DFT results

amorphous InGaZnO4 of low density (5.24 g/cm³), In atom (neighbours O at 2.10, 2.12, 2.14, 2.20 and 2.23 Å; nearest metal Zn at 3.01 Å; 3.61 Å from the defect) at an O vacancy holding one H (charge 0; as H on metal; the missing O was bonded to 1 In, 1 Ga and 1 Zn; nearest metals Ga at 1.7 Å, Zn at 1.9 Å, Zn at 2.9 Å, In at 3.1 Å and In at 3.6 Å) / HSE06 on r2SCAN geometries (remark: a learned potential made the glass; it may ionize in a larger cell) / N_s↑ − N_s↓ in the atom's PAW sphere: 0.007 electrons / p component of the local spin magnetization in the PAW sphere: 0.001 electrons / d-orbital spin population in the atom's PAW sphere: 0.000 electrons